Simulation summary

AM05 predicts that LiTaO3 in R-3c (at 8 GPa) (remark: doubtful) has a hole mass (harmonic mean over directions) of 0.735 m_e.
PBEsol predicts that HfTiSi2O8 in I-4m2 has a hole mass (harmonic mean over directions) of 2.101 m_e.
r2SCAN gives LiGa$_{3}$ in Pm$\bar{3}$m a volume of 16.0 Å³ per atom.
r2SCAN gives HfGeO$_{4}$ in R$\bar{3}$m a hole mass (harmonic mean over directions) of 0.959 m_e.